1. triclinic CaFe4(AsO4)2(SO4)4 (space group P-1), gap: HSE06, wavelength: 589, thickness: 500: r2SCAN+rVV10 with independent particles and HSE06's gap, at 589 nm refractive index at 589 nm, if that lies below the direct gap 1.83, birefringence at 589 nm, if that lies below the direct gap 0.064
2. tetragonal ordered LiBaMgAlGe0.5Si0.5N4 (space group P-4), gap: HSE06, wavelength: 589, thickness: 500: r2SCAN with independent particles and HSE06's gap, at 589 nm refractive index at 589 nm, if that lies below the direct gap 2.22, birefringence at 589 nm, if that lies below the direct gap 0.041